DFT results

1. hydroxylated β-Ga2O3(010), with 5.8 terminal OH and 5.8 bridging OH per nm², Sn atom (in C4H13N2OSn; bonded to 2 N and O, and to 3 O of the surface) of the adsorbed product of the step O-Sn(NMe2)3* + H2O → O-Sn(NMe2)2(OH)* + HNMe2 (earlier: Sn(NMe2)4 binds at O-H and loses NMe2 as HNMe2), coverage 0.73 per nm²: HSE06 ΔSCF on r2SCAN+rVV10 geometries (remark: not checked against measurements; the product may have lower forms) core-level Sn 3d5/2 binding-energy shift (relative to Sn bonded to 4 N in gaseous Sn(NMe2)4) 0.27 eV
2. hydroxylated wurtzite ZnO(0001) (5.6 bridging OH/nm²), Sn atom (in C4H13N2OSn; bonded to 2 N and O, and to 2 O of the surface) of the adsorbed product of the step O-Sn(NMe2)3* + H2O → O-Sn(NMe2)2(OH)* + HNMe2 (earlier: Sn(NMe2)4 binds at O-H and loses NMe2 as HNMe2), 0.92 nm⁻² coverage: r2SCAN ΔSCF on r2SCAN+rVV10 geometries (remark: not checked against measurements; the slab has an unscreened polarization field; the product may have lower forms) core-level Sn 3d5/2 binding-energy shift (relative to Sn bonded to 4 N in gaseous Sn(NMe2)4) -2.19 eV, initial-state part of the Sn 3d5/2 shift (relative to Sn bonded to 4 N in gaseous Sn(NMe2)4) -1.26 eV, final-state (screening) part of the Sn 3d5/2 shift (relative to Sn bonded to 4 N in gaseous Sn(NMe2)4) -0.93 eV